{"formula": "Ga₆P₂As₃Sb", "sg": "Pmm2", "xc": "r²SCAN", "lattice constant a [Å]": 4.012, "lattice constant b [Å]": 12.06, "lattice constant c [Å]": 5.652}
{"formula": "YIr2GaSi", "sg": "P4/nmm", "case": "Sc substituting for Y, 1 in 8", "xc": "r²SCAN", "lattice constant a [Å]": 4.046, "lattice constant c [Å]": 10.37, "mean distance from the doped site to its 16 nearest neighbours [Å]": 3.159, "change in volume per atom [%]": -0.783}
{"formula": "SnPb₄S₄Te", "sg": "R3m", "xc": "r²SCAN", "lattice constant a [Å]": 4.283, "lattice constant c [Å]": 52.33, "density [g/cm³]": 7.212, "mean distance to the nearest neighbour [Å]": 2.996, "shortest distance between two atoms [Å]": 2.925}
{"formula": "Au₂Ni₇", "sg": "P3̄1m", "xc": "r²SCAN", "lattice constant a [Å]": 4.531, "lattice constant c [Å]": 6.228}
{"formula": "Sn₄AgSb₅", "sg": "I4/mmm", "case": "Si_Sn (site 2 of 2), 1-in-20 replacement", "xc": "r²SCAN", "remark": "doubtful: the cells may differ in a second way, such as a distortion that only some of them made, so their differences needn't come from the stated change", "lattice constant a [Å]": 4.305, "lattice constant c [Å]": 29.94, "change in volume per atom [%]": -0.341}
{"formula": "Ba2SiSe4", "sg": "P21/m", "case": "Rb substituting for Ba (11-fold site), 25% Rb", "xc": "r²SCAN", "lattice constant a [Å]": 7.127, "lattice constant b [Å]": 6.645, "lattice constant c [Å]": 9.535, "mean distance from the doped site to its 11 nearest neighbours [Å]": 3.571, "change in volume per atom [%]": -1.117}
{"formula": "ordered ZnS₀.₇₅Te₀.₂₅", "sg": "Amm2", "xc": "HSE06", "lattice constant a [Å]": 3.967, "lattice constant b [Å]": 7.946, "lattice constant c [Å]": 11.21}
{"formula": "Co₅Ta₄", "case": "(100)-cut slab, t_film ≈ 12 Å, surface ∥ parent {110}_cubic", "xc": "PBEsol", "lattice constant a [Å]": 3.724, "lattice constant b [Å]": 8.010, "mean distance to the nearest neighbour [Å]": 2.476, "height between the outermost atoms [Å]": 11.02}
{"formula": "SnIn₂TeO₈", "sg": "Cmmm", "case": "Al_Sn, 1-in-4 replacement", "xc": "r²SCAN", "lattice constant a [Å]": 6.639, "lattice constant b [Å]": 6.940, "lattice constant c [Å]": 6.370, "mean distance from the doped site to its 6 nearest neighbours [Å]": 1.970, "change in volume per atom [%]": -1.279}
{"formula": "Ag₅Y", "sg": "F4̄3m", "case": "In_Ag (6-fold site), 1-in-20 replacement", "xc": "r²SCAN", "lattice constant a [Å]": 7.780, "mean distance from the doped site to its 6 nearest neighbours [Å]": 2.765, "change in volume per atom [%]": 0.959}
{"formula": "β1-ThK₂F₆", "case": "O_F (10-fold site), O doping level: 8.33%", "xc": "HSE06", "lattice constant a [Å]": 6.683, "lattice constant c [Å]": 3.833, "mean distance from the doped site to its 10 nearest neighbours [Å]": 2.658, "change in volume per atom [%]": 1.278}
{"formula": "Fe₄LuB", "sg": "P6/mmm", "xc": "r²SCAN", "lattice constant a [Å]": 5.016, "lattice constant c [Å]": 7.004, "experiment": "a = 5.035 Å (CeCo4B type, 298 K)"}
{"formula": "ordered Zr₁.₅Ti₀.₅MoN₃", "sg": "P1̄", "xc": "r²SCAN", "lattice constant a [Å]": 3.053, "lattice constant b [Å]": 5.639, "lattice constant c [Å]": 8.022}
{"formula": "AgCl", "sg": "R3m", "case": "S_Cl (site 2 of 4), 1-in-16 replacement", "xc": "r²SCAN", "lattice constant a [Å]": 4.103, "lattice constant c [Å]": 42.35, "mean distance from the doped site to its 4 nearest neighbours [Å]": 2.394, "change in volume per atom [%]": -4.159}
{"formula": "NaCl-type HgS", "xc": "r²SCAN", "lattice constant a [Å]": 5.530, "density [g/cm³]": 9.138, "mean distance to the nearest neighbour [Å]": 2.765, "mean distance from Hg to its 6 nearest neighbours [Å]": 2.765, "experiment": "HgS (phase not stated): density = 7.73 g/cm³"}
{"formula": "pyrochlore Sn₂Gd₂O₇", "case": "Cl_O (next to 4 Gd), 1-in-28 replacement", "xc": "PBEsol", "lattice constant a [Å]": 10.56, "mean distance from the doped site to its 4 nearest neighbours [Å]": 2.514, "change in volume per atom [%]": 3.106}